DFT results

Within DFT-r2SCAN, a two-dimensional structure of Hf$_{2}$ZrSe$_{6}$ is found to have an ionization energy of 5.79 eV.